DFT results

## a-Si3N4 with 4.3 NH2/nm² and 4.3 NH/nm², bis(tert-butylimido)bis(dimethylamido)molybdenum adsorbed, 2.33 nm² surface unit cell
rev-vdW-DF2//r2SCAN+rVV10 results
remark: not checked against measurements; one patch of a glass that a learned potential made; the slab has a lower form
molecular adsorption energy (negative if bound): -0.93 eV

## clean Pt(111) surface, tricarbonyl(trimethylenemethane)ruthenium adsorbed, 1.07 nm² surface unit cell
optB88-vdW//r2SCAN+rVV10 results
remark: not checked against measurements; its electronic state is in doubt; the adsorbed molecule has a nearly broken bond
molecular adsorption energy (negative if bound): -3.35 eV

## amorphous SiO2 with 4.1 OH/nm², (2,4-dimethylpentadienyl)(ethylcyclopentadienyl)ruthenium adsorbed on a full inhibitor layer of butylphosphonic acid (bound by BuPO3H2 + OH* → PC4H10O3* + H2O; 3.4 per nm²), less one molecule per cell,, 1.45 nm² surface unit cell
rev-vdW-DF2//r2SCAN+rVV10 results
remark: not checked against measurements; one patch of a glass that a learned potential made; the slab has a lower form
molecular adsorption energy (negative if bound): -0.88 eV

## clean Cu(111) surface, (dimethylamino)dimethyl(octyl)silane adsorbed, 1.48 nm² surface unit cell
rev-vdW-DF2//r2SCAN+rVV10 results
remark: this method missed its lab check on desorption; crowded by its periodic images
molecular adsorption energy (negative if bound): -1.36 eV

## clean Mo(110) surface, pyridine adsorbed, 1.12 nm² surface unit cell
rev-vdW-DF2//r2SCAN+rVV10 results
remark: this method missed its lab check on desorption
molecular adsorption energy (negative if bound): -2.86 eV

## bare W(110), Mo(CO)6 adsorbed on a full inhibitor layer of methanethiol (bound by MeSH → CH3S* + ½ H2; 8.1 per nm²), 1.48 nm² cell
optB88-vdW//r2SCAN+rVV10 results
remark: not checked against measurements
molecular adsorption energy (negative if bound): -0.52 eV

## hydroxylated m-ZrO2(-111) with 4.5 bridging OH/nm², H2O adsorbed on a full inhibitor layer of aniline (bound by aniline + OH* → C6H6N* + H2O; 2.3 per nm²), 1.33 nm² surface unit cell
r2SCAN+rVV10 results
remark: this method missed its lab check on layers' densities and losses
molecular adsorption energy (negative if bound): -1.00 eV

## amorphous Ta2O5 with 4.7 OH/nm², H2 adsorbed on a full inhibitor layer of aniline (bound by aniline + OH* → C6H6N* + H2O; 3.9 per nm²), 1.27 nm² surface unit cell
optB88-vdW//r2SCAN+rVV10 results
remark: r2SCAN+rVV10 missed its lab check on layers' densities and losses; one patch of a glass that a learned potential made; the slab has a lower form
molecular adsorption energy (negative if bound): -0.08 eV

## OH-terminated wz-CoO(0001), 5.7 bridge-bonded OH per nm², a model for cobalt's native oxide, aniline adsorbed, 1.40 nm² surface unit cell
r2SCAN+rVV10 results
remark: not checked against measurements; includes a rearrangement of the surface
molecular adsorption energy (negative if bound): -1.47 eV

## amorphous Al2O3 with 7.2 OH/nm², SiH4 adsorbed, 1.11 nm² surface unit cell
HSE06-D3(BJ)//r2SCAN+rVV10 results
remark: not checked against measurements; includes a surface proton's move; one patch of a glass that a learned potential made; the slab has a lower form
molecular adsorption energy (negative if bound): -0.53 eV

## bare WC(0001), ending in W, HfCl4 adsorbed, 0.88 nm² surface unit cell
RPBE//r2SCAN+rVV10 results
remark: not checked against measurements; a lower, reacted state exists; the adsorbed molecule has a nearly broken bond
molecular adsorption energy (negative if bound): -0.66 eV

## AlN(0001) surface terminated by NH2 on three quarters of the top Al and by NH3 on the remaining quarter, MoO2Cl2 adsorbed, 1.00 nm² surface unit cell
optB88-vdW//r2SCAN+rVV10 results
remark: not checked against measurements; includes a surface proton's move; the polar slab has an unscreened field
molecular adsorption energy (negative if bound): -0.75 eV

## clean TiN (100) facet, bis(ethylbenzene)molybdenum adsorbed on a full inhibitor layer of trimethoxy(propyl)silane (bound by Si(nPr)(OMe)3 → SiC5H13O2* + CH3O*; 1.7 per nm²), less one molecule per cell,, 1.78 nm² surface unit cell
rev-vdW-DF2//r2SCAN+rVV10 results
remark: not checked against measurements; its electronic state is in doubt
molecular adsorption energy (negative if bound): -0.81 eV

## adsorbate-free Si0.5Ge0.5(100) with p(2×2) dimer buckling, methylsilane adsorbed, 1.22 nm² surface unit cell
optB88-vdW//r2SCAN+rVV10 results
remark: not checked against measurements; one random arrangement of the alloy
molecular adsorption energy (negative if bound): -0.56 eV

## amorphous TiO2 with 4.1 OH/nm², aniline adsorbed, 1.46 nm² surface unit cell
r2SCAN+rVV10 results
remark: not checked against measurements; one patch of a glass that a learned potential made
molecular adsorption energy (negative if bound): -1.30 eV

## Si(100)-(2×1), with one H on each dimer atom, trimethoxy(propyl)silane adsorbed, 1.18 nm² cell
r2SCAN+rVV10 results
remark: not checked against measurements
molecular adsorption energy (negative if bound): -0.48 eV